Computed values

low-density amorphous InGaZnO<sub>4</sub> (4.75 g/cm³), O atom (bonded to 3 In and 1 Ga; 3.29 Å from the defect) at an O vacancy (charge +2; the missing O was bonded to 1 In, 1 Ga and 1 Zn; nearest metals Zn at 2.3 Å, In at 3.3 Å, Ga at 3.3 Å and In at 3.6 Å) by r2SCAN (remark: not checked against measurements; a learned potential made the glass; without the cell's charged background, about 0.2 eV higher per unit of positive charge; with the core hole its sign may differ) -> O 1s binding energy shift without final-state effects, relative to the O average in the defect-free film -0.21 eV, O 1s binding energy shift in the initial-state approximation, relative to the same atom without the defect 0.09 eV
amorphous GaZnO_x (Ga/Zn = 1/1), O atom (bonded to 3 Ga; 2.93 Å from the defect) at an O vacancy (charge +2; the missing O was bonded to 1 Ga and 3 Zn; nearest metals Ga at 2.1 Å, Zn at 2.2 Å, Zn at 2.2 Å, Zn at 2.2 Å and Ga at 3.0 Å) by r2SCAN (remark: not checked against measurements; a learned potential made the glass; includes a lasting rearrangement of the glass; without the cell's charged background, about 0.2 eV higher per unit of positive charge; with the core hole its sign may differ) -> O 1s binding energy shift without final-state effects, relative to the O average in the defect-free film 0.55 eV, O 1s binding energy shift in the initial-state approximation, relative to the same atom without the defect 0.21 eV